When PH on the Al/Ir-terminated (110) surface of IrAl is calculated with rev-vdW-DF2, the shortest adsorbate-to-substrate P–Ir bond distance is 2.40 Å, the shortest adsorbate-to-substrate P–Al bond distance is 2.57 Å, the shortest adsorbate-to-substrate H–Al bond distance is 2.00 Å and the d(P–H) in the adsorbate is 1.49 Å.